1. HfTa3C2 (space group P3m1), (01-13) surface plane: DFT-r2SCAN specific surface energy 2.6 J m⁻²
2. Na6Ge2S7 (space group C2/c), (11-2) surface plane: DFT-r2SCAN (remark: perhaps lowered by a distortion) specific surface energy 0.4 J m⁻²